Calculated properties

| Compound | Symmetry | System | Functional | Calculated electronic band gap [eV] |
|---|---|---|---|---|
| Pb2TiSnO6 | Pmm2 | +1.5% biaxial strain parallel to (001), zero out-of-plane strain | HSE | 3.23 |